DFT results

A (11-20)-oriented surface of Mg7In2 (No. 162) (film 5.5 angstroms in thickness) was studied in hybrid DFT (HSE06) (remark: doubtful: the cells may differ in a second way, such as a distortion that only some of them made, so their differences needn't come from the stated change), where its work function Φ equals 3.8 eV.
A (1 0 0)-oriented surface of CoAl3 (No. 136) (film 6.2 angstroms in thickness) was studied in hybrid DFT (HSE06), where its work function Φ equals 4.3 eV.
The (100) surface of Ni5Zn2As (I4/mmm) (5.4 Å film) was studied in DFT (PBEsol), where its work function Φ equals 4.8 eV.
A (1 0 0)-oriented surface of LuPtAl (No. 62) (film 10.0 angstroms in thickness) was studied in HSEsol+SOC, where its work function Φ equals 3.0 eV.
Within r2SCAN+rVV10, a two-dimensional (2D) nanosheet of VSn2Se6 (No. 162) (number of layers: 1) is found to have a work function Φ of 6.0 eV.
A two-dimensional (2D) nanosheet of In2Sb2Se3Te3 (No. 1) (number of layers: 1) was studied in rVV10 (remark: doubtful), where its work function Φ equals 5.4 eV.
The (101) surface of TaNb2Si2 (P4/mbm) (12.3 Å film) was studied in SOGGA, where its work function Φ equals 3.9 eV.
Within r2SCAN+rVV10, the (110) surface of Zr2NbCN2 (I4/mmm) (9.0 Å film) is found to have a work function Φ of 2.6 eV.
A (10-10)-oriented surface of Sc2InN (No. 194) (film 8.4 angstroms in thickness) was studied in DFT (r2SCAN), where its work function Φ equals 3.5 eV.
Within DFT (PBEsol), a (11-20)-oriented surface of CaAlSiH (No. 156) (film 6.2 angstroms in thickness) is found to have a work function Φ of 4.3 eV.
Within vdW-DF3-opt1, a (11-20)-oriented surface of La3N2S (No. 164) (film 3.8 angstroms in thickness) is found to have a work function Φ of 2.7 eV.
Within SOGGA, a sheet of HfTaTi2Se8 (C2/m) (2 layers) is found to have a work function Φ of 5.1 eV.